Simulation summary

rutile-type iridium oxide; r2SCAN+rVV10//rev-vdW-DF2 (remark: not checked against measurements); heat of formation at 298 K from solid iridium and O2 gas at 1 bar, with harmonic phonons -0.974 eV per atom
delta-hafnium nitride; optB88-vdW//rev-vdW-DF2 (remark: not checked against measurements); heat of formation at 298 K from solid hafnium and N2 gas at 1 bar, with harmonic phonons -1.871 eV per atom
tau-Ni23B6; optB88-vdW//rev-vdW-DF2 (remark: not checked against measurements); ΔH_f(298 K), harmonic approximation -0.175 eV per atom
rutile palladium dioxide; r2SCAN+rVV10//rev-vdW-DF2 (remark: not checked against measurements; counts from a falsely ferromagnetic state of an element; has imaginary modes; open d shells are described poorly without a U); heat of formation at 298 K from solid palladium and O2 gas at 1 bar, with harmonic phonons -0.443 eV per atom
cementite-type tricobalt carbide; r2SCAN+rVV10//rev-vdW-DF2 (remark: not checked against measurements); ΔH_f(298 K), harmonic approximation 0.176 eV per atom
alpha-dicobalt silicide; RPBE//rev-vdW-DF2 (remark: a lower electronic state may exist); ΔH_f(298 K), harmonic approximation -0.398 eV per atom
vanadium diphosphide (C2/m); r2SCAN+rVV10//rev-vdW-DF2 (remark: not checked against measurements); enthalpy of formation at 298 K from solid V and black phosphorus (harmonic approximation) -0.685 eV per atom
L12 NbZn3 (Pm-3m); RPBE//rev-vdW-DF2 (remark: not checked against measurements); ΔH_f(298 K), harmonic approximation -0.145 eV per atom
beta1-trinickel silicide; optB88-vdW//rev-vdW-DF2; ΔH_f(298 K), harmonic approximation -0.387 eV per atom
molybdenum oxytribromide (P21/c); rev-vdW-DF2 (remark: not checked against measurements; open d shells are described poorly without a U); formation enthalpy at 298 K in the harmonic approximation, referenced to solid Mo, O2 gas at 1 bar and Br2 gas at 1 bar -1.139 eV per atom
CdCl2-type nickel chloride; RPBE//rev-vdW-DF2 (remark: not checked against measurements; open d shells are described poorly without a U); heat of formation at 298 K from solid nickel and Cl2 gas at 1 bar, with harmonic phonons -0.574 eV per atom
RuAl2 (Fddd); rev-vdW-DF2; ΔH_f(298 K), harmonic approximation -0.681 eV per atom
η2-CuAl; RPBE//rev-vdW-DF2; ΔH_f(298 K), harmonic approximation -0.210 eV per atom
beta-titanium trichloride (P63/mcm); RPBE//rev-vdW-DF2 (remark: not checked against measurements; has imaginary modes; open d shells are described poorly without a U); heat of formation at 298 K from solid titanium and Cl2 gas at 1 bar, with harmonic phonons -1.529 eV per atom
rock salt scandium nitride; rev-vdW-DF2 (remark: not checked against measurements); heat of formation at 298 K from solid scandium and N2 gas at 1 bar, with harmonic phonons -2.108 eV per atom
alpha-titanium tribromide; r2SCAN+rVV10//rev-vdW-DF2 (remark: not checked against measurements; has imaginary modes; open d shells are described poorly without a U); heat of formation at 298 K from solid titanium and Br2 gas at 1 bar, with harmonic phonons -1.659 eV per atom